When a substitutional La impurity at the Zr site neighboring a substitutional Nb impurity at the Zr site in monoclinic ZrO$_2$ (charge -1, spin 1/2, about C1 symmetry, nucleus: Zr with 7 O at 2.06 to 2.27 Å, 3.4 Å from the atom with the most spin) is calculated with PBEsol on HSE06 geometries (remark: hardly checked against measurements for such a metal; the isotropic part is numerically unsure by about 3 MHz; the isotropic part lacks core polarization), the isotropic ⁹¹Zr hyperfine coupling a is -12.4 MHz.